Calculations on Mg3BeSe4 (P-43m) with r2SCAN+rVV10 yield a net magnetic moment of 0.00 μB/atom.
With r2SCAN+U, we obtain for AgNiO2 (C2/m) a net magnetic moment of 0.25 μB/atom.